Calculated properties

| crystal | symmetry | system | functional | remark | result |
|---|---|---|---|---|---|
| amorphous In-Ga-Zn oxide (In:Ga:Zn = 2:3:1) | - | O atom (neighbours Ga at 1.87 Å (which has 4 O), In at 2.09 Å (4 O), In at 2.15 Å (5 O); 2.56 Å from the defect) at an O vacancy with one H 3.0 Å away (charge 0; as H on metal; the missing O was bonded to 2 In, 1 Ga and 1 Zn; the metals nearest to the vacant site are In at 1.9 Å, In at 2.0 Å, In at 2.6 Å, In at 2.9 Å and In at 3.4 Å) | r²SCAN | not checked against measurements; a learned potential made the glass; the structure isn't a minimum in HSE06; this form is never the stable one in HSE06 | A_iso(¹⁷O) -62.8 MHz; principal ¹⁷O HFCC (smallest in magnitude) -48.6 MHz; principal ¹⁷O HFCC (middle in magnitude) -48.8 MHz; principal ¹⁷O HFCC (largest in magnitude) -91.0 MHz |
| gas-phase abstraction by CH3 from Co(acetylacetonate)2, giving Co(CH3C(O)CHC(CH2)O)(acetylacetonate) + CH4 | - | acac: acetylacetonate | r2SCAN-D4//ωB97X-D3(BJ) | the same calculation in ωB97M-V missed its lab check on activation energies | activation enthalpy at 298 K (from separated reactants, quintet path) 21.0 kJ/mol |
| zinc-blende ZnS | F-43m | S vacancy adjacent to an Al-on-Zn substitution (V_S–Al_Zn), charge -1, atom: Al with 3 S at 2.32 to 2.43 Å and 1 Zn at 2.49 Å, part of the defect | r2SCAN ΔSCF | such values missed their lab check, which had only other elements | Al 2p XPS chemical shift vs. Al on the Zn site (q = +1) -1.81 eV; initial-state contribution to the Al 2p core-level shift relative to substitutional Al on the Zn site in charge state +1 -1.47 eV; final-state screening term in ΔEB(Al 2p) relative to Al_Zn(q = +1) -0.34 eV |
| Th diffusion along the Σ11 (113)[1-10] symmetric tilt grain boundary in fcc Ir | - | - | RPBE | the same calculation in r2SCAN missed its lab check | solute segregation energy from the preferred site in bulk iridium (negative for binding) -2.58 eV |